r²SCAN+rVV10 predicts that trigonal ZrCdBr6 (space group P-31c) has an ab-plane hole mass of 3.0 m₀ and an effective mass of holes in the c direction of 4.9 m₀.